Computed values

At the PBEsol ΔSCF on r2SCAN geometries level, F on O's site next to N on O's site in HfZrO4 (space group Pc) (polar orthorhombic phase, Hf and Zr in alternate (001) planes, charge -2, on the O site with 2 Zr at 2.04 to 2.16 Å and 1 Hf at 2.13 Å and the O site with 2 Hf at 2.12 to 2.24 Å and 2 Zr at 2.15 to 2.26 Å, atom: Zr with 5 O at 2.11 to 2.29 Å, 1 N at 2.13 Å and 1 F at 2.23 Å, 2.1 Å from the defect) (remark: such values missed their lab check, which had only other elements) shows a binding-energy shift of the Zr 3d photoemission peak from its position in the defect-free material of -1.51 eV.

According to PBEsol ΔSCF on r2SCAN geometries, a vacancy–Ga defect pair ($\mathrm{V_{O}}$–$\mathrm{Ga_{Zr}}$) in monoclinic ZrO$_2$ (space group P2$_1$/c) (charge +1, on the O site with 3 Zr at 2.05 to 2.16 Å, atom: Zr with 6 O at 2.04 to 2.24 Å, 2.2 Å from the defect) (remark: such values missed their lab check, which had only other elements) has a binding-energy shift of the Zr 3d photoemission peak from its position in the defect-free material of 0.35 eV.

At the HSE06 ΔSCF level, a Zr atom (bonded to 6 O at 2.01 to 2.29 Å; 2.2 Å from the defect's centre; 3.7 Å into the orthorhombic Hf0.5Zr0.5O2 from the interface) at an O vacancy (charge +1; spin moment 1 μB; 3.0 Å into the orthorhombic Hf0.5Zr0.5O2 from the interface) in a stack of orthorhombic Hf0.5Zr0.5O2(100) on amorphous SiO2 (remark: atoms' shifts narrowly missed their lab check; one small model of the interface; the alloy is an ordered stand-in; the mean of any spin-split line; includes a move of the unpaired electrons, which photoemission may not show) shows a defect-induced shift in the Zr 3d binding energy of the same atom of -0.86 eV.